crystal & symmetry & system & method & remark & refraction index & n_max − n_min & observed \\
\hline
silver(I) iodide & F-43m, cubic & geometry optimized at the r²SCAN+rVV10 level & DFT-PBEsol & on the structure from r²SCAN+rVV10, of the electrons alone, at long wavelengths & 2.34 & 0.000 & refractive index 2.22 (sphalerite, at 589 nm); AgI (iodyrite, P63mc): size of the birefringence 0.01 (single crystal, at 589 nm) \\